Calculated properties

According to r²SCAN+rVV10, RbHg5Br11 [C2/m] has a rubidium electric field gradient (V_zz) of -3.39 ×10²¹ V/m², a η of the EFG at Rb of 0.57, a modulus of the rubidium nuclear quadrupole coupling e²Qq/h of 10.9 MHz and a Rb NQR frequency ν_NQR (highest line) of 5.76 MHz.
According to r²SCAN, YScPt6 [P4/mmm] has an yttrium electric field gradient (V_zz) of 0.39 ×10²¹ V/m², a η of the EFG at Y of 0.00, a scandium electric field gradient (V_zz) of -0.29 ×10²¹ V/m², a η of the EFG at Sc of 0.00, a modulus of the scandium nuclear quadrupole coupling e²Qq/h of 1.55 MHz and a Sc NQR frequency ν_NQR (highest line) of 0.332 MHz.
According to r²SCAN, LaYIr4 [F-43m] has a lanthanum electric field gradient (V_zz) of 0.00 ×10²¹ V/m² and an yttrium electric field gradient (V_zz) of 0.00 ×10²¹ V/m².
At the r²SCAN level, RbIn(SeO3)2 [Pnma] shows a rubidium electric field gradient (V_zz) of 3.36 ×10²¹ V/m², a η of the EFG at Rb of 0.09, a modulus of the rubidium nuclear quadrupole coupling e²Qq/h of 10.9 MHz, a Rb NQR frequency ν_NQR (highest line) of 5.44 MHz, an indium electric field gradient (V_zz) of 1.86 ×10²¹ V/m² and a η of the EFG at In of 0.89.
At the r²SCAN+U level, CoSbAsO6 [P-31c] shows an oxygen electric field gradient (V_zz) of -12.4 ×10²¹ V/m², a η of the EFG at O of 0.51, a modulus of the oxygen nuclear quadrupole coupling e²Qq/h of 7.67 MHz and an O NQR frequency ν_NQR (highest line) of 2.20 MHz.
According to r²SCAN, Sc2RuRh [P4/mmm] has a scandium electric field gradient (V_zz) of 0.03 ×10²¹ V/m², a ruthenium electric field gradient (V_zz) of 2.34 ×10²¹ V/m², a η of the EFG at Ru of 0.00, a modulus of the ruthenium nuclear quadrupole coupling e²Qq/h of 26.0 MHz, a Ru NQR frequency ν_NQR (highest line) of 7.81 MHz and a rhodium electric field gradient (V_zz) of -2.15 ×10²¹ V/m².
At the r²SCAN+U level, Ac2NiSnO6 [P2_1/c] shows a nickel electric field gradient (V_zz) of -0.19 ×10²¹ V/m², a η of the EFG at Ni of 0.52, a modulus of the nickel nuclear quadrupole coupling e²Qq/h of 0.743 MHz, a Ni NQR frequency ν_NQR (highest line) of 0.388 MHz, an actinium electric field gradient (V_zz) of -23.3 ×10²¹ V/m² and a η of the EFG at Ac of 0.25.
According to r²SCAN, HfRuRhZn [Pmmm] has a hafnium electric field gradient (V_zz) of 3.89 ×10²¹ V/m², a η of the EFG at Hf of 0.35, a modulus of the hafnium nuclear quadrupole coupling e²Qq/h of 317 MHz, a Hf NQR frequency ν_NQR (highest line) of 67.1 MHz, a ruthenium electric field gradient (V_zz) of -7.39 ×10²¹ V/m² and a η of the EFG at Ru of 0.12.
At the r²SCAN level, NaLi3FeH6 [R-3m] shows a sodium electric field gradient (V_zz) of -2.67 ×10²¹ V/m², a η of the EFG at Na of 0.00, a modulus of the sodium nuclear quadrupole coupling e²Qq/h of 6.70 MHz, a Na NQR frequency ν_NQR (highest line) of 3.35 MHz, a lithium electric field gradient (V_zz) of -0.35 ×10²¹ V/m² and a η of the EFG at Li of 0.27.
At the r²SCAN level, SrPdAuGa2 [P4/nmm] shows a strontium electric field gradient (V_zz) of 0.81 ×10²¹ V/m², a η of the EFG at Sr of 0.00, a modulus of the strontium nuclear quadrupole coupling e²Qq/h of 6.00 MHz, a Sr NQR frequency ν_NQR (highest line) of 1.00 MHz, a palladium electric field gradient (V_zz) of 8.26 ×10²¹ V/m² and a η of the EFG at Pd of 0.00.
According to r²SCAN+rVV10, HgCd2Te2Se [Cmc21] has a cadmium electric field gradient (V_zz) of -2.09 ×10²¹ V/m², a η of the EFG at Cd of 0.03, a tellurium electric field gradient (V_zz) of 8.82 ×10²¹ V/m², a η of the EFG at Te of 0.05, a selenium electric field gradient (V_zz) of 6.53 ×10²¹ V/m² and a η of the EFG at Se of 0.49.
According to r²SCAN+rVV10, SrAgBi2 [P4/nmm] has a strontium electric field gradient (V_zz) of 0.55 ×10²¹ V/m², a η of the EFG at Sr of 0.00, a modulus of the strontium nuclear quadrupole coupling e²Qq/h of 4.02 MHz, a Sr NQR frequency ν_NQR (highest line) of 0.671 MHz, a silver electric field gradient (V_zz) of 0.95 ×10²¹ V/m² and a η of the EFG at Ag of 0.00.